rhombohedral InLaTe₂ (No. 160) was studied in GGA-PBEsol, where its formation energy per atom equals -1.0 eV atom⁻¹.

Hf2ZrRh (P4/mmm) was studied in r²SCAN+SOC, where its formation energy per atom equals -0.5 eV atom⁻¹.

Within r²SCAN, Mg2Zr2Zn (I4/mmm) is found to have a formation energy per atom of -0.1 eV atom⁻¹.

Within r²SCAN+D3(BJ), MgZn5Se4Te2 (P31m) is found to have a formation energy per atom of -0.8 eV atom⁻¹.

Within HSE06+D3(BJ), hexagonal BiHAt₂ (No. 194) (remark: doubtful: it includes the strain energy of another functional's geometry) is found to have a formation energy per atom of -0.2 eV atom⁻¹.

tetragonal InAl₂NAs₂ (No. 119) was studied in GGA-PBEsol, where its formation energy per atom equals -0.4 eV atom⁻¹.

Within r²SCAN, rhombohedral Cd₃Al₂Te₆ (No. 146) is found to have a formation energy per atom of -0.5 eV atom⁻¹.

monoclinic ZrMnAu₄ (No. 12) was studied in r²SCAN+rVV10, where its formation energy per atom equals -0.5 eV atom⁻¹.

Within BLYP, Mg2CoSn (P63/mmc) (remark: doubtful: it includes the strain energy of another functional's geometry) is found to have a formation energy per atom of -0.1 eV atom⁻¹.

Within r²SCAN, orthorhombic RbInBr₃ (No. 44) is found to have a formation energy per atom of -1.5 eV atom⁻¹.

orthorhombic Mo₂VSi₆ (No. 21) was studied in PET-OMat-S (machine-learned potential), where its formation energy per atom equals -0.5 eV atom⁻¹.

chalcopyrite copper gallium sulfide was studied in optB88-vdW, where its formation energy per atom equals -0.7 eV atom⁻¹.

rhombohedral MgYScHfO₆ (No. 146) was studied in SevenNet-0 (machine-learned potential), where its formation energy per atom equals -3.4 eV atom⁻¹.

Within r²SCAN, CaPt6B2 (P6/mmm) is found to have a formation energy per atom of -0.6 eV atom⁻¹.

Within DFT-LDA, Zr3Ir2In3 (P-62m) is found to have a formation energy per atom of -0.7 eV atom⁻¹.

monoclinic In₃Al₃N₅Sb (No. 8) was studied in optB88-vdW (remark: doubtful: it includes the strain energy of another functional's geometry), where its formation energy per atom equals -0.5 eV atom⁻¹.